| Formula | Theory | Result |
|---|---|---|
| Σ5(310) grain boundary in copper with oxygen atoms occupying interstices 1, 2 and 3 | LDA (VASP, on a learned potential's structure) | per-defect segregation energy -1.25 eV; γ$_{GB}$ -2.02 J m-2 |
| O/Ir(111) (ε = +1%) | the mean of r²SCAN and BEEF-vdW | oxygen adsorption energy (θ = 1/4 ML) -1.66 eV; energy of adsorption of additional oxygen from 1/4 up to 1/2 monolayer coverage -1.36 eV; oxygen adsorption energy for the coverage step from 1/2 to 1 ML -0.498 eV; change in surface work function upon adsorption of 1/4 ML 0.18 eV; ν(O–surface) at 1/4 ML coverage 469 cm^-1; energy to exchange the top two layers with adsorbed oxygen 0.00 eV per atom |
| O hopping along O-Si⁴⁺-O in amorphous SiO2, model A (around 123: Si-O-Si 155° and 147°) | r²SCAN (VASP, on a learned potential's structure) | site energy difference (final site minus initial site) 0.0482 eV; migration energy 1.64 eV |
| P substituting for Si in plane 3 (site 1, 4 Si neighbors) at the a-Ti$_{0.33}$Si$_{0.67}$/Si interface, sample 4 | HSE06 + spin-orbit coupling | energy of segregation from the bulk -0.826 eV; ΔΦ$_{Bn}$ -0.805 eV |